Calculated properties

Task: estimate the transition-state theory on rev-vdW-DF2//r2SCAN+rVV10 result for the reaction O-H* + Hf(MeCp)2Me(OMe) → O-Hf(MeCp)2(OMe)* + CH4 (Hf(MeCp)2Me(OMe) = methoxo(methyl)bis(methylcyclopentadienyl)hafnium) at a full inhibitor layer of butylphosphonic acid (bound by BuPO3H2 + OH* → PC4H10O3* + H2O; 3.4 per nm²) on amorphous SiO$_{2}$ film surface with an areal OH density of 4.1/nm² (cell footprint 1.45 nm², gas pressure set to 10 Pa) (remark: not checked against measurements; from a constrained structure, not a true saddle; one patch of a glass that a learned potential made; the slab has a lower form; with estimated vibrations).
Answer: log10 of the rate constant from the adsorbed state in s⁻¹ at 250 °C -34.8

Task: estimate the transition-state theory on ωB97M-V//r2SCAN+rVV10 result for the reaction Ru(tmm)(CO)3 → Ru(tmm)(CO)2* + CO (Ru(tmm)(CO)3 = tricarbonyl(trimethylenemethane)ruthenium) at a full inhibitor layer of benzoic acid (bound by PhCOOH + NH2* → C7H5O2* + NH3; 4.3 per nm²) on a-Si$_{3}$N$_{4}$ surface bearing 4.3 NH$_{2}$ groups and 4.3 NH groups per nm² (cell footprint 1.16 nm², gas pressure set to 10 Pa) (remark: not checked against measurements; from a constrained structure, not a true saddle; its edge-sharing tetrahedra may be unusually reactive; one patch of a glass that a learned potential made; the slab has a lower form; with estimated vibrations).
Answer: log10 of the rate constant from the adsorbed state in s⁻¹ at 250 °C -35.7

Q: What does transition-state theory on rev-vdW-DF2//r2SCAN+rVV10 give for the reaction MoCl5 → MoCl4* + Cl* at a full inhibitor layer of butyltrihydroxysilane (bound by Si(nBu)(OH)3 → SiC4H11O3* + ½ H2; 5.4 per nm²) on clean W(110) surface (cell footprint 1.48 nm², gas pressure set to 10 Pa) (remark: not checked against measurements; each molecule is taken to wait as the bound ion; from a constrained structure, not a true saddle; the adsorbed precursor is ionized, so this holds only at about one per cell; the inhibitors move aside, over an unknown barrier; with estimated vibrations)?
A: The log10 of the rate constant from the adsorbed state in s⁻¹ at 400 °C is -31.6.

Q: What does transition-state theory on rev-vdW-DF2//r2SCAN+rVV10 give for the reaction PhCOOH → C7H5O2* + H* (by O-H scission; PhCOOH = benzoic acid) on amorphous Al$_{2}$O$_{3}$ film surface with an areal OH density of 7.2/nm² (cell footprint 1.11 nm², gas pressure set to 10 Pa) (remark: this method missed its lab check on sticking probabilities; includes a surface proton's move; one patch of a glass that a learned potential made; other bonds change too; the slab has a lower form)?
A: The log10 of the rate constant from the adsorbed state in s⁻¹ at 250 °C is 11.1.